Crystal & Space group & Case & measured & Functional & Remark & Calculated band-gap energy [eV] \\
\hline
Ge$_4$N$_4$OS & Cm & - & - & HSE06@PBE & - & 4.1 \\
Ti3P-type SiTa$_3$ & - & uniaxial strain ∥ [001]: -1.6% & unstrained SiTa3 (A15, Pm-3n): band gap 0 eV (a metal, no gap) & DFT (PBEsol) & - & 0.0 \\
ordered Sn$_{1.5}$Ge$_{1.5}$N$_4$ & R3 & (0001) biaxial strain, ε = -0.8% & - & DFT (PBE) & - & 0.5 \\
CNNbZr & R3m & - & - & LAK & - & 0.0 \\
ordered Ge$_{0.75}$Si$_{0.25}$O$_2$ & C2/m & - & - & hybrid DFT (HSE06) & - & 4.3 \\
Cd$_2$Cl$_7$K$_3$ & I4/mmm & constrained to the K$_3$Mn$_2$Cl$_7$ lattice & - & DFT (PBE) & - & 2.5 \\
AlAs$_2$Ga$_2$P & Cm & (001) biaxial strain, ε = -2% & - & SCAN & - & 1.5 \\
As$_3$BrCl$_2$Zn$_6$ & P31m & constrained to the Zn$_6$P$_3$BrCl$_2$ lattice & - & PBE+D4 & - & 0.0 \\
Ag$_3$PdSn$_4$ & P2/m & - & - & r²SCAN+rVV10 & - & 0.0 \\
N$_2$SiZn & P3m1 & - & - & hybrid DFT (HSE06) & - & 1.9 \\
AlGa$_2$P$_3$ & P3m1 & - & - & PBE0@PBE & - & 2.9 \\
cubic PdSe$_2$ & - & uniaxial strain ∥ [001]: -2.4% & unstrained PdSe2 (Pbca): band gap 0.4 eV (thermal gap) & rev-vdW-DF2 & - & 0.0 \\
C$_2$SiTa$_3$ & P6$_3$/mmc & - & - & r²SCAN+SOC & - & 0.0 \\
GeScSiW & Pmc2$_1$ & - & - & DFT (PBEsol) & - & 0.0 \\
ordered Mg$_{0.5}$Zn$_{0.5}$O & Cm & Cm atomic arrangement with 44% mixed pairs & Mg0.5Zn0.5O (alloy): band gap 4.5 eV (film, metastable solid solution) & HSE06@PBE & - & 3.7 \\
ordered Si$_{0.625}$Ge$_{0.375}$ & P$\bar{4}$3m & (111) biaxial strain, ε = +2.4% & - & PBE0@PBE & doubtful: the k-points may have missed a band edge, or a crossing of bands & 1.5 \\